Simulation summary

Ba₂PdCu₃ (Fmmm, no. 69) by r2SCAN => resistivity times mean free path along worst axis 33.9 ×10⁻¹⁶ Ω m²
ZrMnFe (Amm2) by r2SCAN => resistivity times mean free path along worst axis 27.1 ×10⁻¹⁶ Ω m², spin polarisation of current 18 %
Ti2MoGa3 (Cmmm) by r2SCAN => resistivity times mean free path along worst axis 34.0 ×10⁻¹⁶ Ω m²
Ca₂MgCu₃ (R3̄m, no. 166) by r2SCAN => resistivity times mean free path along worst axis 12.6 ×10⁻¹⁶ Ω m²
MnZn₂Ga (P4/mmm, no. 123) by r2SCAN => resistivity times mean free path along worst axis 11.2 ×10⁻¹⁶ Ω m², spin polarisation of current 43 %
Hf₃Ni₂Ge₃ (Cmcm, no. 63) by r2SCAN => resistivity times mean free path along worst axis 23.5 ×10⁻¹⁶ Ω m²
V₃P (I4̄, no. 82) by r2SCAN => resistivity times mean free path along worst axis 27.0 ×10⁻¹⁶ Ω m²
Sr3Mn2IrO9 (P-3m1) by r2SCAN+U => resistivity times mean free path along worst axis 71.2 ×10⁻¹⁶ Ω m², spin polarisation of current 100 %
Y2Co2SnC (Immm) by r2SCAN => resistivity times mean free path along worst axis 21.5 ×10⁻¹⁶ Ω m²
ZrRuAl (Pnma, no. 62) by r2SCAN => resistivity times mean free path along worst axis 43.4 ×10⁻¹⁶ Ω m²
La2TiPd9 (P4/mmm) by r2SCAN => resistivity times mean free path along worst axis 26.8 ×10⁻¹⁶ Ω m²
IrPd₃B₂ (C2/m, no. 12) by r2SCAN => resistivity times mean free path along worst axis 19.9 ×10⁻¹⁶ Ω m²
CrSb₂F (I4/mmm, no. 139) by r2SCAN => resistivity times mean free path along worst axis 37.4 ×10⁻¹⁶ Ω m²
La₃AuGa₃Ge₂ (P6̄2m, no. 189) by r2SCAN => resistivity times mean free path along worst axis 27.5 ×10⁻¹⁶ Ω m²
Sr₂CaCu₄O₈ (Cmmm, no. 65) by r2SCAN => resistivity times mean free path along worst axis 254 ×10⁻¹⁶ Ω m²
V₃Fe₄Ga (R3̄m, no. 166) by r2SCAN => resistivity times mean free path along worst axis 13.4 ×10⁻¹⁶ Ω m², spin polarisation of current 27 %
BaRh₂Al₃ (Cmcm, no. 63) by r2SCAN => resistivity times mean free path along worst axis 25.8 ×10⁻¹⁶ Ω m²
Zr₃NiIrPdAl₃ (P6̄, no. 174) by r2SCAN => resistivity times mean free path along worst axis 145 ×10⁻¹⁶ Ω m²
La₂Rh₃IrSb₄ (P4̄m2, no. 115) by r2SCAN => resistivity times mean free path along worst axis 27.8 ×10⁻¹⁶ Ω m², spin polarisation of current 7 %
Ba₅InBr₅ (C2/m, no. 12) by r2SCAN+rVV10 => resistivity times mean free path along worst axis 181 ×10⁻¹⁶ Ω m²
V₆Cr₅Ru (Immm, no. 71) by r2SCAN => resistivity times mean free path along worst axis 10.5 ×10⁻¹⁶ Ω m², spin polarisation of current -11 %
Ca₂Pd₄ZnGe₃ (P4̄m2, no. 115) by r2SCAN => resistivity times mean free path along worst axis 19.8 ×10⁻¹⁶ Ω m²
Fe₂Ni₃Ir₅ (C2/m, no. 12) by r2SCAN => resistivity times mean free path along worst axis 19.4 ×10⁻¹⁶ Ω m²
Cr2Ni9Ga (P4/mmm) by r2SCAN => resistivity times mean free path along worst axis 22.6 ×10⁻¹⁶ Ω m², spin polarisation of current 24 %
BaSr7Ca5 (Imm2) by r2SCAN => resistivity times mean free path along worst axis 103 ×10⁻¹⁶ Ω m², spin polarisation of current 8 %
ZrPtZn (Cmcm, no. 63) by r2SCAN => resistivity times mean free path along worst axis 15.2 ×10⁻¹⁶ Ω m²
Ba5Pd2Bi (I4/mcm) by r2SCAN => resistivity times mean free path along worst axis 68.1 ×10⁻¹⁶ Ω m², spin polarisation of current -3 %
Sr2Rh4InBi3 (P-4m2) by r2SCAN => resistivity times mean free path along worst axis 27.9 ×10⁻¹⁶ Ω m²
SrIn₄Sn (P6/mmm, no. 191) by r2SCAN => resistivity times mean free path along worst axis 25.3 ×10⁻¹⁶ Ω m²
UIrGa (P6̄2m, no. 189) by r2SCAN => resistivity times mean free path along worst axis 90.8 ×10⁻¹⁶ Ω m²
Ir3Cu (C2/m) by r2SCAN => resistivity times mean free path along worst axis 21.0 ×10⁻¹⁶ Ω m²
HfNb₈ (C2/m, no. 12) by r2SCAN => resistivity times mean free path along worst axis 9.34 ×10⁻¹⁶ Ω m²